Computed values

We ran r²SCAN on Zn2AuY5 in I4/mcm and found that its average atomic basin volume of yttrium from Bader analysis is 20.0 Å^3, its average atomic basin volume of gold from Bader analysis is 43.9 Å^3 and its average atomic basin volume of zinc from Bader analysis is 30.4 Å^3.
When SrC4O4·3H2O in P-1 is calculated with r2SCAN+rVV10, the average atomic basin volume of strontium from Bader analysis is 16.9 Å^3, the average atomic basin volume of hydrogen from Bader analysis is 1.8 Å^3, the average atomic basin volume of carbon from Bader analysis is 7.1 Å^3 and the average atomic basin volume of oxygen from Bader analysis is 17.0 Å^3.
We ran r²SCAN on GaZn2Sr4 in R-3m and found that its average atomic basin volume of strontium from Bader analysis is 25.4 Å^3, its average atomic basin volume of zinc from Bader analysis is 47.4 Å^3 and its average atomic basin volume of gallium from Bader analysis is 39.7 Å^3.
We ran r²SCAN on Ag5HgSbO6 in P-31c and found that its average atomic basin volume of silver from Bader analysis is 18.1 Å^3, its average atomic basin volume of mercury from Bader analysis is 17.8 Å^3, its average atomic basin volume of antimony from Bader analysis is 9.2 Å^3 and its average atomic basin volume of oxygen from Bader analysis is 11.8 Å^3.
We ran r2SCAN+U on BiMnF5 in C2/c and found that its average atomic basin volume of bismuth from Bader analysis is 16.8 Å^3, its average atomic basin volume of manganese from Bader analysis is 10.1 Å^3 and its average atomic basin volume of fluorine from Bader analysis is 13.0 Å^3.
We ran r2SCAN+rVV10 on GaBa3As3 in Pnma and found that its average atomic basin volume of barium from Bader analysis is 29.1 Å^3, its average atomic basin volume of gallium from Bader analysis is 18.8 Å^3 and its average atomic basin volume of arsenic from Bader analysis is 39.0 Å^3.
We ran r²SCAN on Ag2Zn2Mo3O12 in P1 and found that its average atomic basin volume of silver from Bader analysis is 20.2 Å^3, its average atomic basin volume of zinc from Bader analysis is 8.7 Å^3, its average atomic basin volume of molybdenum from Bader analysis is 10.8 Å^3 and its average atomic basin volume of oxygen from Bader analysis is 15.0 Å^3.
We ran r²SCAN on Y4SbS2 in Cmcm and found that its average atomic basin volume of yttrium from Bader analysis is 18.7 Å^3, its average atomic basin volume of antimony from Bader analysis is 43.2 Å^3 and its average atomic basin volume of sulfur from Bader analysis is 27.7 Å^3.
When K2Na2ThO4 in C2/m is calculated with r²SCAN, the average atomic basin volume of potassium from Bader analysis is 21.0 Å^3, the average atomic basin volume of sodium from Bader analysis is 9.5 Å^3, the average atomic basin volume of thorium from Bader analysis is 19.0 Å^3 and the average atomic basin volume of oxygen from Bader analysis is 19.7 Å^3.
We ran r2SCAN+U on CrMn3P6Te2O24 in P1 and found that its average atomic basin volume of manganese from Bader analysis is 11.4 Å^3, its average atomic basin volume of chromium from Bader analysis is 7.6 Å^3, its average atomic basin volume of phosphorus from Bader analysis is 2.8 Å^3, its average atomic basin volume of tellurium from Bader analysis is 17.8 Å^3 and its average atomic basin volume of oxygen from Bader analysis is 15.4 Å^3.
We ran r²SCAN on Rh3Er2Si in R-3m and found that its average atomic basin volume of erbium from Bader analysis is 14.8 Å^3, its average atomic basin volume of rhodium from Bader analysis is 19.2 Å^3 and its average atomic basin volume of silicon from Bader analysis is 13.8 Å^3.
When Tl3Re2OCl10 in I4/mmm is calculated with r2SCAN+rVV10, the average atomic basin volume of thallium from Bader analysis is 29.4 Å^3, the average atomic basin volume of rhenium from Bader analysis is 12.5 Å^3, the average atomic basin volume of oxygen from Bader analysis is 13.2 Å^3 and the average atomic basin volume of chlorine from Bader analysis is 27.8 Å^3.
When In3Ag2Sr3 in Cmcm is calculated with r²SCAN, the average atomic basin volume of strontium from Bader analysis is 22.1 Å^3, the average atomic basin volume of silver from Bader analysis is 30.5 Å^3 and the average atomic basin volume of indium from Bader analysis is 36.5 Å^3.
When Ba6BiP2Br3 in C2/m is calculated with r2SCAN+rVV10, the average atomic basin volume of barium from Bader analysis is 30.6 Å^3, the average atomic basin volume of bismuth from Bader analysis is 57.6 Å^3, the average atomic basin volume of phosphorus from Bader analysis is 45.1 Å^3 and the average atomic basin volume of bromine from Bader analysis is 44.8 Å^3.
We ran r2SCAN+U on WCuO4 in P-1 and found that its average atomic basin volume of copper from Bader analysis is 9.5 Å^3, its average atomic basin volume of tungsten from Bader analysis is 9.3 Å^3 and its average atomic basin volume of oxygen from Bader analysis is 13.5 Å^3.
We ran r²SCAN on ZnTlP3O9 in Pbcm and found that its average atomic basin volume of thallium from Bader analysis is 33.4 Å^3, its average atomic basin volume of zinc from Bader analysis is 8.6 Å^3, its average atomic basin volume of phosphorus from Bader analysis is 2.9 Å^3 and its average atomic basin volume of oxygen from Bader analysis is 16.3 Å^3.